Computed values

[LAK] yttrium scandium bismuth telluride Y₂Sc₂BiTe₃ (Cmmm): density of states within about 0.4 eV of the Fermi level = 0.634 states/eV per atom
[DFT (PBEsol)] IrGaAl4 (I41/amd), (010) surface, 8.4 Å film: surface energy = 1.45 J/m2
[r2SCAN+SOC] calcium nickel silver antimonide Ca₂Ni₃AgSb₄ (P-4m2), Au on the Ag site, 1/4 substitution (remark: doubtful: it includes the strain energy of another functional's geometry): substitution energy = -0.28 eV
[MS-B86bl] Ta-Nb-Mo compound TaNb₂Mo₃ (Amm2), (010) surface plane, t_film = 6.4 Å: work function = 3.61 eV
[HSEsol] strontium magnesium germanide SrMgGe₃ (Cmcm), (001) surface plane, t_film = 8.1 Å: density of states within about 0.2 eV of the Fermi level = 0.239 states/eV per atom
[DFT (PBEsol)] ZnCoTe2O6 (P21/c): net moment = 0.30 μB/atom
[DFT (LDA)] Sc-Fe-Ga compound ScFe₅Ga₇ (Cm), neutral Sc-on-Ga antisite defect (next to 5 Fe, 5 Ga and 2 Sc), pure-element reservoirs, 26-atom supercell (remark: doubtful: it includes the strain energy of another functional's geometry): defect formation energy = -0.13 eV
[MACE-MPA-0 (machine-learned potential)] Mg-Pd-Au compound MgPd₃Au₁₂ (P4/mmm), neutral Mg-on-Au antisite defect (site 4 of 5), pure-element reservoirs, 32-atom supercell: defect formation energy = -1.24 eV
[MACE-MPA-0 (machine-learned potential)] Pt-Cu-Zn compound Pt₂CuZn (P4/mmm), Pd on the Cu site, 1/8 substitution: substitution energy = 0.32 eV
[DFT (r2SCAN)] SrRhGeSi2 (I4mm), neutral Ge vacancy, 25-atom cell, from the pure elements: defect formation energy = 1.51 eV
[hybrid DFT (HSE06)] scandium copper silicide Sc₃Cu₄Si₂ (P-62m), (10-10) surface plane, t_film = 5.5 Å: calculated band gap = 0.00 eV
[DFT (PBEsol)] Mn-Co compound MnCo₂ (Cmcm): density of states within about 0.2 eV of the Fermi level = 1.173 states/eV per atom, shear modulus (Hill average) = 165.4 GPa, Young's modulus (Hill average) = 420.5 GPa, Poisson's ratio (Hill average) = 0.271, longitudinal speed of sound in a polycrystal = 7.399 km/s, transverse speed of sound in a polycrystal = 4.147 km/s
[DFT (r2SCAN)] Cr-Fe-Pt-Pd compound CrFe₂PtPd₂ (C2/m): density of states within about 0.4 eV of the Fermi level = 0.842 states/eV per atom, spin polarisation near the Fermi level = -4.29 %, largest spin moment on one atom = 3.187 μB
[PET-OMAD-S (machine-learned potential)] Ba-Au-Zn compound Ba₄Au₃Zn (Pmm2), In on the Zn site, 1/4 substitution: substitution energy = -0.37 eV
[hybrid DFT (HSE06)] reidite (ZrSiO₄) (I4₁/a), Ga on the Si site, 1/10 substitution: calculated widest gap near the Fermi level = 5.610 eV, calculated gap between filled and empty levels = 0.090 eV, net spin moment of the cell = 1 μB, largest spin moment on one atom = 0.105 μB; vs experiment: undoped ZrSiO4 (phase not stated): band gap = 6.5 eV (approximate)
[HISS] Au-Cu compound Au₁₃Cu₂ (P-1), Zn on the Au site (site 6 of 7), 1/26 substitution: density of states within about 0.4 eV of the Fermi level = 0.208 states/eV per atom
[r2SCAN+rVV10] NbW₃S₅Te₃ (P3m1), neutral vacancy on the Te sublattice (site 3 of 3), pure-element reservoirs, 36-atom supercell: defect formation energy = 1.28 eV
[PET-OMat-S (machine-learned potential)] V-Ir-Ni compound V₆IrNi (Pm-3), Ru on the Ir site, 1/4 substitution: substitution energy = 0.93 eV
[hybrid DFT (HSE06)] yttrium vanadium oxide YVO₃ (Pnma), Br on the O site (4-fold site), 1/24 substitution: calculated gap between filled and empty levels = 0.442 eV, net spin moment of the cell = 17 μB, largest spin moment on one atom = 1.870 μB
[DFT (PBEsol)] Bi₂SSe₂ (Pnma), (100) surface plane, t_film = 11.5 Å: electron affinity = 4.34 eV
[DFT (PBEsol)] nickel silicide Ni₃Si (Pm-3m), As on the Ni site, 1/24 substitution: density of states within about 0.4 eV of the Fermi level = 0.579 states/eV per atom
[r2SCAN+SOC] W-Rh-Zn compound W₂Rh₃Zn (P4/mmm), neutral vacancy on the Zn sublattice, pure-element reservoirs, 24-atom supercell (remark: doubtful: it includes the strain energy of another functional's geometry): defect formation energy = 2.43 eV
[r2SCAN+rVV10] HfPtTe4 (P-3m1), neutral Pt vacancy, 24-atom cell, from the pure elements: defect formation energy = 2.93 eV
[PBEsol+DMFT] iron iridium boride FeIrB (Fdd2): largest lasting moment of a d shell in the paramagnet = 2.184 μB, largest instantaneous moment of a d shell = 2.564 μB